Compound; Space group; Case; Functional; Remark; Resistivity from phonons at 300 K (in the basal plane) [μΩ cm]; Resistivity from phonons at 300 K (along c) [μΩ cm]; Electron-phonon coupling constant λ; Electrons' mean free path at 300 K [nm]
Ta2NbB6; P6/mmm; -; r2SCAN; -; 12.49; 12.74; 1.038; 5.613
BaCu2AlS4; I-42m; -; r2SCAN; doubtful; 107.1; 216.7; 0.613; 2.946
trigonal MoN2V; P-3m1, #164; -; r2SCAN; -; 23.43; 31.43; 0.888; 3.011
hexagonal La2LiSi2Zn; P-6m2, #187; keeping the La2CuZnSi2 lattice; r2SCAN; -; 115.9; 264.4; 0.833; 1.889